niobium monoxide (Pm3̄m) | DFT-r2SCAN | magnetic moment 0.00 μB/atom
TiSi₂(111) [Fddd] with a Hf₅Ge₃(101̄1) overlayer | r2SCAN+rVV10 | work of separation 3.32 J/m² | shortest distance across 2.41 Å | contact potential -1.05 eV
Sb₂Te₃(0001) with a ThS₂(001) overlayer | r2SCAN+rVV10 | work of separation 0.498 J/m² | shortest distance across 3.32 Å | interface dipole 0.350 eV
In₀.₀₆₂₅Ga₀.₉₃₇₅Sb/In₀.₃₁₂₅Al₀.₆₈₇₅Sb heterojunction on a (001) In₀.₃₇₅Al₀.₆₂₅Sb substrate | HSE06+SOC | electron barrier from the first layer into the second 0.780 eV | hole barrier from the first layer into the second 0.395 eV | computed first layer's gap 0.126 eV | computed second layer's gap 1.30 eV
CuGaSe₂(110) with an AgInTe₂(001) overlayer | r2SCAN+rVV10 | work of separation 0.463 J/m² | shortest distance across 2.55 Å | interface dipole 0.419 eV
hexagonal ZnS(0001)A with an Al(111) overlayer | r2SCAN+rVV10 (remark: this method failed a lab check: work of separation) | work of separation 1.04 J/m²
Cmcm TiSi2(001) on P63/mmc MoSe2(0001) | r2SCAN+rVV10 with HSE06 band edges (remark: this method failed a lab check: a barrier's change between two metals on one substrate) | electron barrier 0.444 eV | hole barrier 0.958 eV
Fm-3m Au(111) on Fm-3m BaF2(111) | r2SCAN+rVV10 (remark: this method failed a lab check: work of separation) | work of separation 0.452 J/m²
CdZnGe₂P₄ (I4̄) | DFT-r2SCAN | shear modulus 46 GPa | Young's modulus 115 GPa
MnBi(101̄1) with a TiW(100) [bcc (100)] overlayer | r2SCAN+rVV10 | work of separation 3.07 J/m² | shortest distance across 2.78 Å | contact potential -0.609 eV
tetragonal ZrO₂(001) with an AlB2-type YSi₂(101̄0) overlayer | r2SCAN+rVV10 | shortest distance across 1.74 Å | interface dipole 0.113 eV
iron diboride (Pnma) | DFT-r2SCAN | smallest cell that fits InP(001) within 2% 227 Å² | strain at the best simple match to InP(001) 12.5 %